formula & space group & theory & remark & ω$_{max}$(Γ) [cm-1] \\
\hline
LuTaO$_{4}$ & P-4m2 & PBEsol & without LO-TO splitting & 660 \\
ZnSnO$_{2}$ & P4mm & rev-vdW-DF2 & without LO-TO splitting & 520 \\